| compound | case | method | remark | lower limit of log_10[R_uptake(Cu(111))/R_uptake(SiO₂)] at 150 °C | upper limit of log10(R_Cu(111)/R_SiO₂) for uptake at 150 °C |
|---|---|---|---|---|---|
| bare copper(111) versus amorphous SiO₂, OH coverage 4.1 nm⁻² | initial uptake of pentakis(dimethylamido)tantalum after the inhibitor acetic acid (100 Pa; a layer with a one-molecule gap in each cell wherever it stays), at 10 Pa precursor | transition-state theory on rev-vdW-DF2//r²SCAN+rVV10 (no better than guessing on published processes) | this method missed its lab check on sticking probabilities; first steps on ideal surfaces, not a film's selectivity; one patch of a glass that a learned potential made; the limits are for a further step that takes 1 s or no time; the slab has a lower form; this approach missed its lab check on selectivity; uptake on Cu(111) is rough; uptake on SiO2 is rough | -14.0 | -12.4 |